DFT results

compound  symmetry  theory  remark  result
Sc3InN2  P63/mmc  r2SCAN  -  upper limit of the phonon spectrum 559 cm-1; phonon band center 304 cm-1; Debye temperature from the mean phonon frequency 583 K; largest phonon band gap 52 cm-1; zero-point energy correction 56.5 meV per atom; specific isochoric heat capacity c_v at T = 298 K 0.442 J/g·K
Sn3IrS8  #12  r²SCAN+rVV10  -  upper limit of the phonon spectrum 352 cm-1; phonon band center 219 cm-1; Debye temperature from the mean phonon frequency 419 K; largest phonon band gap 27 cm-1; zero-point energy correction 40.6 meV per atom; specific isochoric heat capacity c_v at T = 298 K 0.335 J/g·K
Ba2NBr  R-3m  r²SCAN+rVV10  -  upper limit of the phonon spectrum 411 cm-1; maximum ω_LO(Γ) 411 cm-1; phonon band center 125 cm-1; Debye temperature from the mean phonon frequency 239 K; largest phonon band gap 0 cm-1; zero-point energy correction 23.2 meV per atom
GaGeSe3  #162  r²SCAN+rVV10  -  upper limit of the phonon spectrum 325 cm-1; phonon band center 153 cm-1; Debye temperature from the mean phonon frequency 294 K; largest phonon band gap 29 cm-1; zero-point energy correction 28.5 meV per atom; specific isochoric heat capacity c_v at T = 298 K 0.311 J/g·K
Mg4IrPdSi2  #187  r2SCAN  -  upper limit of the phonon spectrum 394 cm-1; phonon band center 225 cm-1; Debye temperature from the mean phonon frequency 431 K; largest phonon band gap 0 cm-1; zero-point energy correction 41.8 meV per atom; specific isochoric heat capacity c_v at T = 298 K 0.396 J/g·K
Ti3Pt  Pm-3n  r2SCAN  -  upper limit of the phonon spectrum 320 cm-1; phonon band center 181 cm-1; Debye temperature from the mean phonon frequency 347 K; largest phonon band gap 0 cm-1; zero-point energy correction 33.6 meV per atom; specific isochoric heat capacity c_v at T = 298 K 0.275 J/g·K
NiPdO3  #148  r²SCAN+U  -  upper limit of the phonon spectrum 643 cm-1; maximum ω_LO(Γ) 634 cm-1; phonon band center 388 cm-1; Debye temperature from the mean phonon frequency 744 K; largest phonon band gap 82 cm-1; zero-point energy correction 72.2 meV per atom
Zn2CrN3  #36  r2SCAN  may be too low, without LO-TO splitting  upper limit of the phonon spectrum 854 cm-1
Ba2MnAs2  #72  r²SCAN+rVV10  -  upper limit of the phonon spectrum 222 cm-1; maximum ω_LO(Γ) 222 cm-1; phonon band center 117 cm-1; Debye temperature from the mean phonon frequency 225 K; largest phonon band gap 9 cm-1; zero-point energy correction 21.8 meV per atom
CaMgB14  Imma  r2SCAN  -  upper limit of the phonon spectrum 1021 cm-1; phonon band center 640 cm-1; Debye temperature from the mean phonon frequency 1227 K; largest phonon band gap 0 cm-1; zero-point energy correction 119.0 meV per atom; specific isochoric heat capacity c_v at T = 298 K 0.912 J/g·K
6H-perovskite Ba3MgSb2O9  -  r2SCAN  -  upper limit of the phonon spectrum 768 cm-1; phonon band center 313 cm-1; Debye temperature from the mean phonon frequency 600 K; largest phonon band gap 28 cm-1; zero-point energy correction 58.2 meV per atom; specific isochoric heat capacity c_v at T = 298 K 0.365 J/g·K
Sc2P3N7  P-421m  r2SCAN  -  upper limit of the phonon spectrum 1194 cm-1; maximum ω_LO(Γ) 1186 cm-1; phonon band center 559 cm-1; Debye temperature from the mean phonon frequency 1073 K; largest phonon band gap 81 cm-1; zero-point energy correction 104.0 meV per atom
Mg2Al4Si5O18  Cccm  r2SCAN  -  upper limit of the phonon spectrum 1240 cm-1; maximum ω_LO(Γ) 1240 cm-1; phonon band center 518 cm-1; Debye temperature from the mean phonon frequency 994 K; largest phonon band gap 69 cm-1; zero-point energy correction 96.4 meV per atom
CoCr2Se4  #12  r2SCAN  -  upper limit of the phonon spectrum 292 cm-1; phonon band center 171 cm-1; Debye temperature from the mean phonon frequency 328 K; largest phonon band gap 25 cm-1; zero-point energy correction 31.8 meV per atom; specific isochoric heat capacity c_v at T = 298 K 0.342 J/g·K
Ca2MgSe3  #71  r2SCAN  -  upper limit of the phonon spectrum 285 cm-1; maximum ω_LO(Γ) 285 cm-1; phonon band center 152 cm-1; Debye temperature from the mean phonon frequency 292 K; largest phonon band gap 0 cm-1; zero-point energy correction 28.3 meV per atom
Sr2TbCu2GaO7  Ima2  r2SCAN  -  upper limit of the phonon spectrum 706 cm-1; maximum ω_LO(Γ) 702 cm-1; phonon band center 294 cm-1; Debye temperature from the mean phonon frequency 565 K; largest phonon band gap 0 cm-1; zero-point energy correction 54.8 meV per atom